Carbon at the aluminum position neighboring yttrium at the aluminum position (C_Al–Y_Al) in α-Al₂O₃ (R3̄c) (charge +1, atom: Y with 6 O at 1.99 to 2.38 Å and 1 C at 3.12 Å, part of the defect) was studied in HSE06 ΔSCF on r2SCAN geometries (remark: such values missed their lab check, which had only other elements), where its core-level Y 3d binding-energy shift (relative to Y on Al's site at charge 0) equals 0.29 eV.